DFT results

Within SevenNet-l3i5 (machine-learned potential), the point defect P_O (site 2 of 3) in PtSrBaO3 in C2/m (1 in 18) is found to have a substitutional energy of 4.02 eV.
The point defect Ni_Fe in Al5FeSc in P4/mmm (1 in 4) was studied in PBEsol, where its substitutional energy equals -0.67 eV.
Within HSE06, the point defect Au_Pt in Pt4Ru5 in I4/mmm (1 in 12) is found to have a substitutional energy of 1.23 eV.
Within r2SCAN+rVV10, Mg substituting for Nb in A15 Nb3Si in Pm-3n (1 in 24) is found to have a substitutional energy of 0.97 eV.
The point defect Sn_Bi in BiAuOS in Cmme (1 in 8) was studied in r²SCAN, where its substitutional energy equals 0.24 eV.
Within LDA, Ge substituting for P in TiP2O6F2 in P-3 (1 in 6) (remark: doubtful: it includes the strain energy of another functional's geometry) is found to have a substitutional energy of 4.77 eV.
The point defect Ti_Zr in Ru7Zr4Si6 in Im-3m (1 in 8) was studied in OFR2 (remark: doubtful: it includes the strain energy of another functional's geometry), where its substitutional energy equals 0.60 eV.
Within r²SCAN, Pb substituting for As in MgPd7Sb2As2 in C2/m (1 in 8) (remark: doubtful) is found to have a substitutional energy of 0.74 eV.